DFT results

Q: What does r2SCAN+rVV10 give for a single N adatom on clean α-Al₂O₃(0001)?
A: The adatom–O bond length (shortest) at the most stable site is 1.50 Å, the perpendicular height over the clean surface's highest atom, in the most favorable site is 1.33 Å, the Bader partial charge at the energetically preferred site is -0.53 e and the magnitude of the Hirshfeld atomic spin population N↑ − N↓ of the adatom at the minimum-energy site is 0.82 μB.

Task: estimate the r2SCAN+rVV10 result for one adsorbed Hf atom on the bare (100) surface of MgO.
Answer: adatom–O bond length (shortest) at the most stable site 1.93 Å, perpendicular height over the clean surface's highest atom, in the most favorable site 2.17 Å, Bader partial charge at the energetically preferred site -0.04 e and magnitude of the Hirshfeld atomic spin population N↑ − N↓ of the adatom at the minimum-energy site 0.00 μB